First-principles data

transition-state theory on RPBE//r2SCAN+rVV10 gives the reaction NH3(g) + CH3* → NH2* + CH4(g) (exchange with a surface group; the molecule's H atom bonds to the surface group's C atom, and the rest of the molecule stays on the surface) at a surface Ga atom on otherwise H-terminated GaN(0001) under −1.5% in-plane strain (H on three top atoms in four, a neighbouring Ga bears H, 1.02 nm² cell) (remark: not checked against measurements) a lg(r/s⁻¹) per free surface site, gas → TS, 1 Torr, 700 °C of 0.0, a lg(r/s⁻¹) per free surface site, gas → TS, 1 Torr, 900 °C of 0.3, a lg(r/s⁻¹) per free surface site, gas → TS, 1 Torr, 1100 °C of 0.6, a log10 of the rate coefficient in s⁻¹ for crossing the barrier out of the adsorbed state at 700 °C of 6.0, a log10 of the rate coefficient in s⁻¹ for crossing the barrier out of the adsorbed state at 900 °C of 7.2 and a log10 of the rate coefficient in s⁻¹ for crossing the barrier out of the adsorbed state at 1100 °C of 8.1. r2SCAN+rVV10 gives a surface Hf atom (bonded to 6 O, and to Cl of the adsorbate; 1.1 Å below the adsorbate-free surface's top heavy atom) beside the adsorbed product of the step O-H* + Si2Cl6 → O-Si(SiCl3)Cl2* + HCl (SiCl3 = trichlorosilyl) on surface-hydroxylated m-HfO<sub>2</sub>(001) (7.6 OH_br/nm²) (coverage 0.95 per nm²) (remark: the product may have lower forms) a Hf-O bond length (min) of 1.98 Å, a maximum Hf–O bond length of 2.28 Å and a length of the Hf-Cl bond to the adsorbed species of 2.68 Å. RPBE//rev-vdW-DF2 predicts that Al(CH<sub>3</sub>)<sub>2</sub> on Al/Sc-terminated Al<sub>3</sub>Sc(111) with 8.6 preadsorbed Cl atoms/nm² (1.16 nm² cell) (remark: the same calculation in rev-vdW-DF2 missed its lab check on clean surfaces; the layer rearranges into a higher form than its reference, and a lower one may exist; it binds differently on the clean surface) has a ΔE<sub>ads</sub> relative to the clean surface (positive = weaker adsorption) of 0.07 eV. DFT-r2SCAN gives the point defect Fe<sub>N</sub> in NTa (P-62m, #189) (rich limits set by the pure elements or spontaneous vacancies, ignoring other compounds) (remark: not checked against measurements; may not be converged with the cell's size) a heat of solution of bulk iron at the Ta-rich limit of 4.30 eV and a heat of solution of bulk iron at the N-rich limit of 7.00 eV. RPBE on rescaled r2SCAN geometries gives an unsupported (112) film with a thickness of 1.09 nm, made of NbP (I4<sub>1</sub>md, #109) (10 atomic layers, unlike faces with the top one Nb-terminated, with 3.4 Cl atoms/nm² adsorbed in an ordered layer on the top face) (remark: functionals differ widely on its moments) a highest atom-resolved magnetic moment of 0.29 μB, a lowest signed atom-resolved magnetic moment (positive along the largest moment) of -0.01 μB and a summed site magnetic moments Σm_i per 21-atom cell of 0.45 μB. DFT-r2SCAN gives an O atom (bonded to 2 Ga and 1 Zn; 3.90 Å from the defect) at interstitial H (charge -1; as a hydroxyl; nearest metals Ga at 2.4 Å, Zn at 2.4 Å, Zn at 2.5 Å, Ga at 3.0 Å and Ga at 3.4 Å) in amorphous gallium zinc oxide with an atomic Ga:Zn ratio of 2:1 (remark: such values missed their lab check; a learned potential made the glass; metals trap two of the electrons; includes a lasting rearrangement of the glass) a nuclear quadrupole coupling constant C_Q of ¹⁷O of 6.06 MHz and an asymmetry parameter η of the electric field gradient tensor of 0.18. HSE06-D3(BJ)//r2SCAN+rVV10 with a ωB97M-V cluster correction predicts that the reaction Si-H* + Sn(iPr)(NMe2)3 → Si-Sn(iPr)(NMe2)2* + HNMe2 (ligand exchange on a hydrogen-ended surface) on hydrogen-passivated Si(100)-2×1 surface with one H bonded to each dimer Si atom (1.18 nm² cell) (remark: not checked against measurements) has an E<sub>a</sub> (from the adsorbed state) of 0.60 eV, a ΔE‡ relative to separated reactants of -0.15 eV and a transition-state energy relative to the adsorbed products of 0.35 eV. HSE06//r2SCAN+rVV10 predicts that a rearranged configuration of clean monoclinic ZrO<sub>2</sub>(001) after HCl adsorption at 8.4 molecules/nm² (1.07 nm² cell) (remark: a rebuilt layer, which a real surface needn't reach) has a vacuum-level shift ΔE<sub>vac</sub> from the unmodified surface, with the slab-interior potential as reference of 1.00 eV. DFT-HSE06 gives the C<sub>N</sub>–Si<sub>Al</sub> pair in AlN (charge +1, spin 1/2, about Cs symmetry, nucleus: N with 4 Al at 1.88 to 1.91 Å, 3.02 Å from the atom with the most spin, mean of 2 alike) an isotropic part of the nitrogen-14 hyperfine tensor of 4.80 MHz, a dipolar hyperfine coupling T of ¹⁴N (A∥ = A<sub>iso</sub> + 2T) of 2.77 MHz, a ¹⁴N quadrupole coupling constant e²qQ/h of 0.28 MHz, a η<sub>Q</sub> of 0.27, an atomic spin population (Voronoi partitioning) of 0.050 electrons and a s contribution to the site's PAW-sphere spin magnetisation of 0.002 electrons. harmonic transition-state theory on rev-vdW-DF2 gives the reaction Ru(CH3)Cl3* + H* → RuCl3* + CH4* on Al/Ru-terminated RuAl(110) (remark: this method missed its lab check on barriers; the saddle is only one stage's, and another may be higher; DFT didn't follow the whole path) a log₁₀(k<sub>1</sub>/s⁻¹), forward step, per site with θ = 1 for each adsorbed reactant, T = 200 °C of 3.3, a log₁₀(k<sub>1</sub>/s⁻¹), forward step, per site with θ = 1 for each adsorbed reactant, T = 300 °C of 5.1, a log₁₀(k<sub>1</sub>/s⁻¹), forward step, per site with θ = 1 for each adsorbed reactant, T = 400 °C of 6.4 and a log10 of the site-normalized backward rate constant in s⁻¹ at unit coverages, 300 °C of 8.6. binary-encounter-Bethe (BEB) theory on G0W0 levels//ωB97X-D3(BJ) gives gaseous TiCl4 (name: titanium tetrachloride) (remark: not checked against measurements) a total electron ionization cross section at 12 eV of 0.00326 Å², a total electron ionization cross section at 15 eV of 1.92 Å², a total electron ionization cross section at 20 eV of 6.13 Å², a total electron ionization cross section at 30 eV of 11.5 Å², a total electron ionization cross section at 50 eV of 15.7 Å² and a total electron ionization cross section at 70 eV of 16.5 Å². r2SCAN with a full core hole predicts that an O atom (neighbours Zn at 1.91 Å (which has 4 O), Zn at 2.00 Å (5 O), In at 2.11 Å (6 O), Zn at 2.40 Å (5 O)) in amorphous indium zinc oxide with an atomic In:Zn ratio of 1:2 (defect-free, quenched sample 3, 1 eV broadening, energy scale calibrated to ZnO's measured peak) (remark: such values missed their lab check; a learned potential made the glass) has an O K-edge XANES onset energy at σ = 0.25 Mb of 531.88 eV, an E<sub>centroid</sub> (O K-edge XAS, 528–548 eV) of 538.31 eV, a photon energy of the 1st of 2 absorption maxima at the oxygen K edge of 534.2 eV and a hν at the 2nd of 2 O K-edge absorption maxima of 539.6 eV.